Zr$_{2}$Sn$_{3}$S$_{4}$Se$_{6}$ (P3m1) was studied in PET-OMat-S+D3(BJ) (machine-learned potential), where its lowest ω$_{opt}$(Γ) (< 0 if imaginary) equals 14.04 cm^-1.

Zr$_{2}$AlO (P6$_{3}$/mmc) was studied in PBEsol, where its lowest ω$_{opt}$(Γ) (< 0 if imaginary) equals 79.74 cm^-1, its phonon-limited in-plane resistivity ρ$_{ab}$ at 300 K equals 77.95 uOhm cm, its e-ph resistivity at 300 K (I ∥ c) equals 112.1 uOhm cm, its electron-phonon coupling constant λ equals 0.674 and its electronic mean free path at T = 300 K equals 2.357 nm.

Within r2SCAN, TaPt$_{5}$ (C2/m) (-1.5% (001) biaxial strain) is found to have a lowest ω$_{opt}$(Γ) (< 0 if imaginary) of 102.0 cm^-1.

Mg3Ir2RhSn3 (P-62m) was studied in PBEsol, where its lowest ω$_{opt}$(Γ) (< 0 if imaginary) equals 83.74 cm^-1, its phonon-limited in-plane resistivity ρ$_{ab}$ at 300 K equals 19.19 uOhm cm, its e-ph resistivity at 300 K (I ∥ c) equals 35.34 uOhm cm, its electron-phonon coupling constant λ equals 0.494 and its electronic mean free path at T = 300 K equals 9.020 nm.

NbSnSSe3 (P3m1) was studied in r2SCAN+rVV10, where its lowest ω$_{opt}$(Γ) (< 0 if imaginary) equals -34.50 cm^-1.

Zr4CN (Cmmm) (+2% biaxial strain in the (010) plane) was studied in PET-OMAD-S (machine-learned potential), where its lowest ω$_{opt}$(Γ) (< 0 if imaginary) equals -132.2 cm^-1.

BaRh$_{2}$O$_{6}$ (P$\bar{3}$1m) was studied in PBEsol, where its lowest ω$_{opt}$(Γ) (< 0 if imaginary) equals 88.61 cm^-1.

GeSn4C (Cm) was studied in HSE06, where its lowest ω$_{opt}$(Γ) (< 0 if imaginary) equals 39.14 cm^-1.

Mg$_{2}$NiN$_{2}$ (C2/m) was studied in r2SCAN, where its lowest ω$_{opt}$(Γ) (< 0 if imaginary) equals 142.9 cm^-1.

KLiSnS2 (C2/m) (at 1 GPa) was studied in PET-MAD-S 1.6+D3(BJ) (machine-learned potential), where its lowest ω$_{opt}$(Γ) (< 0 if imaginary) equals 33.02 cm^-1.

Within PET-OMat-S (machine-learned potential), SrRu$_{2}$GeAs (I4mm) (+1% (001) biaxial strain) is found to have a lowest ω$_{opt}$(Γ) (< 0 if imaginary) of 104.3 cm^-1.

Within PBEsol, Ta4Mo (R-3m) (+0.75% uniaxial strain along [11-20]) is found to have a lowest ω$_{opt}$(Γ) (< 0 if imaginary) of 125.5 cm^-1.

YCo$_{2}$BSi (I4mm) was studied in SevenNet-l3i5 (machine-learned potential), where its lowest ω$_{opt}$(Γ) (< 0 if imaginary) equals 143.2 cm^-1.

Within r2SCAN, HfCoZn (Cmcm) (+1.5% axial strain along [100] at fixed cross-section) is found to have a lowest ω$_{opt}$(Γ) (< 0 if imaginary) of 117.5 cm^-1.

CdB$_{2}$O$_{4}$ (Cccm) ([100] axis strained uniaxially by -0.8%) was studied in r2SCAN, where its lowest ω$_{opt}$(Γ) (< 0 if imaginary) equals 47.44 cm^-1, its mean high-frequency relative permittivity equals 3.253 and its mean long-wavelength refractive index equals 1.804.

Within HISS, Co$_{2}$AlSi (Fm$\bar{3}$m) (+1.6% (110) biaxial strain, out-of-plane dimension fixed) is found to have a lowest ω$_{opt}$(Γ) (< 0 if imaginary) of 247.3 cm^-1.